Computed values

| Formula | Symmetry | System | Method | Result |
|---|---|---|---|---|
| Cr6 Ga1 Pb1 | Pm-3, No. 200 | - | SCAN | DOS near EF (about ±0.2 eV) 0.736 states/eV per atom |
| F6 Li2 Sn1 | P-31m, No. 162 | ε_[11-20] = +0.5%, uniaxial | DFT-PBE | energy difference ΔE with respect to the unstrained lattice 0.057 meV atom⁻¹; uniaxial stress σ (positive in tension) 0.360 GPa |